We ran DFT-r2SCAN on La2AuAl (space group P4/mmm) and found that its formation energy from the elements is -0.60 eV per atom.

We ran r2SCAN+U+rVV10 on Cr3SeI7 (space group P3m1) and found that its formation energy from the elements is -0.56 eV per atom.

We ran r2SCAN+rVV10 on Bi3TeSe3 (space group #11) and found that its formation energy from the elements is -0.27 eV per atom.

When Co3(P2O7)2 (space group #2) is calculated with r2SCAN+U, the formation energy from the elements is -1.99 eV per atom.

We ran DFT-r2SCAN on Sc2FeSn6 (space group Cmmm) and found that its formation energy from the elements is -0.25 eV per atom.

When Na4Tl3InO8 (space group #166) is calculated with DFT-r2SCAN, the formation energy from the elements is -1.37 eV per atom.

We ran DFT-r2SCAN on AgNbS2 (space group #194) and found that its formation energy from the elements is -0.94 eV per atom.

We ran DFT-r2SCAN on Zr5Co2Ga (space group I4/mcm) and found that its formation energy from the elements is -0.26 eV per atom.

We ran DFT-r2SCAN on Nb3Mo4 (space group #148) and found that its formation energy from the elements is -0.12 eV per atom.

When CaY2In2 (space group #127) is calculated with DFT-r2SCAN, the formation energy from the elements is -0.53 eV per atom.

When LaPaV2O8 (space group #82) is calculated with DFT-r2SCAN, the formation energy from the elements is -3.23 eV per atom.

When InSnCl3 (space group R-3) is calculated with r2SCAN+rVV10, the formation energy from the elements is -1.11 eV per atom.

When Ti3NbSn2N2 (space group #156) is calculated with DFT-r2SCAN, the formation energy from the elements is -1.04 eV per atom.

We ran r2SCAN+U+rVV10 on K2MoBr4Cl2 (space group #12) and found that its formation energy from the elements is -1.41 eV per atom.

We ran DFT-r2SCAN on SrRuSbO6 (space group #149) and found that its formation energy from the elements is -1.85 eV per atom.

When Tb2ErIn3Te6 (space group #12) is calculated with r2SCAN+rVV10, the formation energy from the elements is -1.14 eV per atom.